Computed values

Q: What does BEEF-vdW give for SrCa2C3S (P21)?
A: The cell volume per atom is 18.6 Å³ per atom.

Task: estimate the r2SCAN+rVV10 result for CsBeAs (P63/mmc).
Answer: calculated Kane energy EP of the lowest direct interband transition 1.18 eV